crystal, space group, case, theory, remark, result
AlCoNbLi, F-43m, "-2.4% strain along [110], no Poisson relaxation", DFT-PBEsol, -, median of the optical transition energies 2.195 eV; energy relative to the unstrained structure 7.405 meV/atom; uniaxial stress (tension positive) -7.709 GPa
C4H7BrINTe2, Cc, at 3 GPa, DFT-HSE06, -, electron effective mass 1.57 mₑ
Sn2AuNiPd4, Pmmm, -, DFT-HSE06, -, formation energy -0.48 eV/atom
WTa7, R-3m, -, DFT-PBEsol, -, average volume per atom 17.4 Å³/atom
Co2Nb, P63/mmc, "-1.5% strain along [0001], no Poisson relaxation", HISS, -, magnetic moment 1.52 μ_B/atom
TaSr5Sb3O15, P3m1, -, DFT-r2SCAN, -, direction-averaged hole mass mh (harmonic mean) 1.604 mₑ
Nb15Ti, Pm-3m, ε_biax = +2.4% in the (110) plane, DFT-r2SCAN, -, crystallographic density Dx 8.264 g/cm3; average nearest-neighbor distance ⟨dNN⟩ 2.798 angstrom; shortest bond length from Ti to its first coordination sphere 2.844 angstrom; longest Ti–neighbour distance in the first coordination sphere 2.912 angstrom; lattice strain perpendicular to the (110) planes -3.839 %
SnPb4SeTe4, I4/mmm, -, DFT-PBEsol, doubtful: the gap is so narrow that the bands may be inverted, electron effective mass 0.16 mₑ
Sc4RuCo, P4/mmm, -, DFT (LDA), -, "near-Fermi-level density of states (DOS, window half-width ≈ 0.2 eV) 0.842 states/eV per atom; spin polarisation in the vicinity of the Fermi level -3.96 %; maximum site-projected spin moment 0.246 Bohr magnetons"
Ga2B2As3Sb, P3m1, -, DFT-PBEsol, -, average volume per atom 19.0 Å³/atom
PdSBr, C2/m, ε_biax = +1.5% in the (001) plane, vdW-DF-cx, -, average volume per atom 22.1 Å³/atom
AlSc4AgSe8, P-42m, -, DFT-r2SCAN, -, electron effective mass 2.94 mₑ